compound & case & method & remark & adsorption energy (negative if bound) [eV] \\
\hline
Al(NMe2)3 adsorbed on α-cristobalite SiO2(101) with 2.4 OSiMe3 and 2.4 OH per nm² & coverage 0.61 per nm², intact & r²SCAN+rVV10 & not checked against measurements; distant slab atoms move, so it may depend on the cell's size; one of several forms of this termination; counts from the monomer, though the vapour can be largely dimers & -0.93 \\